DFT results

## diamond-cubic Ge (Fd-3m), Cu on Ge's site, at the measured lattice, charge -1, spin 1, about C3v symmetry, nucleus: Ge with 1 Cu at 2.35 Å and 3 Ge at 2.44 to 2.46 Å, 2.35 Å from the atom with the most spin, mean of 3 alike
r2SCAN on HSE06 geometries results
remark: the ground state is unsure; probably depends on the cell's size; sensitive to the k-mesh; the isotropic part lacks core polarization
⁷³Ge Fermi contact hyperfine interaction: -27.5 MHz
anisotropic ⁷³Ge hyperfine coupling constant b (A∥ = a + 2b): -4.10 MHz

## quartz-type GeO₂, Mg substitutional on Ge, charge +2, spin 2, about C1 symmetry, nucleus: Ge with 4 O at 1.74 to 1.80 Å, 1.8 Å from the atom with the most spin
HSE06 hybrid DFT results
remark: a lower, rearranged state exists; the ground state is unsure; the isotropic part lacks core polarization
⁷³Ge Fermi contact hyperfine interaction: 6.12 MHz
anisotropic ⁷³Ge hyperfine coupling constant b (A∥ = a + 2b): 0.05 MHz